DFT results

crystal, system, functional, remark, ⁶⁷Zn Fermi contact coupling constant [MHz], ⁶⁷Zn hyperfine tensor eigenvalue closest to zero [MHz], principal value of A(⁶⁷Zn) with the second-largest magnitude [MHz], ⁶⁷Zn hyperfine coupling Azz (largest-magnitude principal value) [MHz]
am-InGaZnO4, "Zn atom (neighbours O at 1.88, 1.92, 1.96 and 2.02 Å; H at 1.98 Å; nearest metal Zn at 3.04 Å; 1.98 Å from the defect) at interstitial H (charge 0; as H on metal; nearest metals Zn at 2.0 Å, Ga at 2.3 Å, Ga at 2.5 Å, Zn at 2.6 Å and Zn at 2.7 Å)", HSE06 on r²SCAN geometries, a learned potential made the glass; the structure isn't a minimum in HSE06; the isotropic part lacks core polarization; this form is never the stable one in HSE06, -44.7, -35.5, -45.0, -53.6